Relaxed structures from a DFT study of a free-standing (112) film of 8 cation layers cut from tetragonal (P42/nmc) HfO2; indexed on a 3.6 × 3.6 × 5.2 Å cell, with 1 × (O replaced by 2 Cl) on each face per 36 Å² cell

They can include metastable forms, forms that only their symmetry keeps from distorting, and reference structures, such as a clean host or a free molecule. Many lattices were held, and may come from another functional. Learned potentials proposed many of the starting structures, and made any amorphous part.

A film (4 Cl, 16 Hf and 30 O atoms), relaxed in r2SCAN+rVV10:
50
Lattice="5.0421 0 0 0 7.2123 0 0 0 31.4" pbc="T T F"
Cl 2.581 0.319 6.996
Cl 4.191 4.821 8.176
O 1.227 2.173 9.194
Hf 2.459 0.492 9.327
O 3.626 2.195 9.537
Hf 2.426 3.829 9.54
O 1.629 5.783 9.683
O 4.058 0.005 10.565
Hf 0.006 2.06 10.893
O 3.759 4.204 11.188
Hf 0.226 5.727 11.186
O 1.453 0.608 11.307
O 1.228 3.73 11.258
O 4.153 1.831 12.718
O 1.497 5.737 12.788
Hf 2.62 0.411 13.038
Hf 2.659 4.084 12.982
O 4.006 6.045 13.08
O 1.731 2.318 13.381
O 4.053 3.877 14.471
O 1.325 0.224 14.627
Hf 0.151 2.202 14.631
Hf 0.039 5.806 14.846
O 1.461 4.301 14.934
O 3.827 0.657 14.996
O 3.732 5.698 16.403
O 1.055 2.052 16.465
Hf 2.48 0.548 16.554
Hf 2.368 4.152 16.767
O 1.192 6.131 16.771
O 3.504 2.475 16.932
O 0.787 4.036 18.015
O 3.554 0.307 18.321
Hf 4.902 2.27 18.418
Hf 4.94 5.943 18.361
O 1.021 0.617 18.612
O 3.407 4.524 18.682
O 1.29 2.625 20.142
O 1.064 5.745 20.093
Hf 2.292 0.627 20.214
O 3.8 2.151 20.212
Hf 2.512 4.294 20.508
O 3.5 6.349 20.837
O 0.888 0.571 21.716
Hf 0.093 2.525 21.86
O 3.934 4.159 21.863
Hf 0.059 5.861 22.073
O 1.292 4.181 22.206
Cl 3.371 1.531 23.225
Cl 4.976 6.031 24.404
